| Crystal | Symmetry | System | Method | Remark | ⁶⁹Ga isotropic hyperfine coupling [MHz] | Anisotropic part (A∥ − a_iso)/2 of the ⁶⁹Ga hyperfine interaction [MHz] |
|---|---|---|---|---|---|---|
| wurtzite gallium nitride | - | Os on the Ga site (OsGa), charge +3, spin 1, about C3v symmetry, nucleus: Ga with 4 N at 1.93 to 2.00 Å, 5.18 Å from the atom with the most spin | DFT-HSE06 | the isotropic part lacks core polarization | -1.74 | -0.03 |
| beta-gallium oxide | C2/m | complex formed by Cl on the O site and Zn on the Ga site (ClO–ZnGa), charge +1, spin 1/2, on the Ga site with 4 O at a mean 1.84 Å and the O site with 3 Ga at a mean 1.91 Å, about C1 symmetry, nucleus: Ga with 4 O at 1.81 to 1.89 Å, 3.26 Å from the atom with the most spin | DD-PBE0 on HSE06 geometries | the isotropic part lacks core polarization | -34.5 | -0.53 |